DFT results

the Σ29 (520)[001] symmetric tilt grain boundary in fluorite CoSi2; r2SCAN + Landauer transport (remark: this method missed its lab check on pure metals' clean boundaries); specific resistance of one spin channel alone (spin up): 4.40 fΩ m²; specific resistance of one spin channel alone (spin down): 4.31 fΩ m²
hcp Ru (101̄2)[12̄10] symmetrical tilt grain boundary containing Mn, substitutional solute on the Ru site, 2.92 atoms nm⁻²; r2SCAN + Landauer transport (remark: this method missed its lab check on pure metals' clean boundaries; what a magnetic solute adds depends strongly on the functional; the functionals differ on the solute's moment; may not be converged); specific resistance of one spin channel alone (spin up): 1.07 fΩ m²; specific resistance of one spin channel alone (spin down): 1.10 fΩ m²